Computed values

At the DFT (r2SCAN) level, Al4 Ta1 Ti5 (P4/mmm) shows an ε_2 at 3 eV excluding the intraband (Drude) term of 13 and an ε_2 at 5 eV excluding the intraband (Drude) term of 8.2.